formula & space group & system & theory & result \\
\hline
ordered Ga$_{0.75}$Al$_{0.25}$N & P-43m, #215 & - & r2SCAN & lowest optical phonon frequency at Γ (imaginary shown as negative) 189.3 cm-1; κ$_{l}$,avg (300 K) 128.1 W/(m K); average κ$_{L}$ at 300 K (isotopically pure) 142.9 W/(m K) \\
In2Br4ICl & Cm & - & MACE-MPA-0+D3(BJ) (machine-learned potential) & lowest optical phonon frequency at Γ (imaginary shown as negative) 45.78 cm-1 \\
Ni4N & Pm-3m & -0.8% biaxial strain in the (001) plane & PET-OMat-S (machine-learned potential) & lowest optical phonon frequency at Γ (imaginary shown as negative) 115.8 cm-1 \\
ZnIn2S2Se2 & P1 & at 6 GPa & r2SCAN & lowest optical phonon frequency at Γ (imaginary shown as negative) 71.98 cm-1 \\
NiSi & P4/nmm & on the lattice of PdSi & r2SCAN & lowest optical phonon frequency at Γ (imaginary shown as negative) 111.2 cm-1 \\
Zn$_{5}$AgSi & P4/mmm, #123 & - & PET-OMat-S (machine-learned potential) & lowest optical phonon frequency at Γ (imaginary shown as negative) 68.46 cm-1 \\
MgGa$_{2}$Ge & P4/mmm, #123 & - & HSE06 & lowest optical phonon frequency at Γ (imaginary shown as negative) -29.80 cm-1 \\
Nb2MoZn & P4/mmm & -0.75% uniaxial strain along [110] & PBEsol & lowest optical phonon frequency at Γ (imaginary shown as negative) 137.7 cm-1 \\